Simulation summary

At the PBE level, HfSiC₂ (#8) shows an E_form of -0.09 eV per atom.